r²SCAN+U+rVV10 gives AgBr9Cs3Mn2 (space group P-3m1, No. 164) a μ0M of 0.23 T and a degree of spin polarisation at the Fermi energy of 100 %. r2SCAN gives Cu6LaP2 (space group P4/mmm, No. 123) an interband ε2 at 3 eV of 11 and an interband ε2 at 5 eV of 6.8. r2SCAN gives Ga4Ni8Sc3 (space group Fm-3m, No. 225) a real dielectric function ε1(633 nm) of -7.1 and an imaginary part of the relative permittivity at 633 nm of 17. r²SCAN+U predicts that CaMo(BO3)2 (space group C2/c) has an effective mass of holes at 16° to the ab-plane normal of 5.1 m_0, an effective mass of holes in the b direction of 13 m_0 and a hole effective mass at 16° from the a axis of 33 m_0. r2SCAN predicts that BaNi4Si4 (space group I4/m, No. 87) has a minimum nickel–silicon bond distance d_min of 2.23 Å and a minimum barium–silicon bond distance d_min of 3.24 Å. r2SCAN predicts that Cd4KO12V3 (space group Cc, No. 9) has a hole effective mass at 2° from the a axis of 2.9 m_0, an effective mass of holes at 2° to the ab-plane normal of 4.1 m_0 and an effective mass of holes in the b direction of 6.5 m_0. r2SCAN gives HfNiPdPt (space group Pmmm, No. 47) an interband ε2 at 3 eV of 26 and an interband ε2 at 5 eV of 8.7. r2SCAN gives Au3Pd2Zn4 (space group C2/m, No. 12) a real dielectric function ε1(633 nm) of -15 and an imaginary part of the relative permittivity at 633 nm of 10. r²SCAN+U gives As2KMnO7 (space group P-1, No. 2) a mh* at 6° from [1−10] of 4.1 m_0 and a mh* at 5° from [110] of 6.1 m_0. r2SCAN predicts that Sc4RhPt3 (space group P4/mmm) has a formation energy from the elements of -1.24 eV/atom. r2SCAN gives Hf6NZr2 (space group Fm-3m, No. 225) a bulk modulus K of 116 GPa. r2SCAN predicts that cuprous oxide (Cu2O) (space group Fd-3m, No. 227) (remark: elastically unstable) has an elastic constant C11 of 57.9 GPa, an elastic constant C12 of 58.9 GPa and an elastic constant C44 of -1.5 GPa.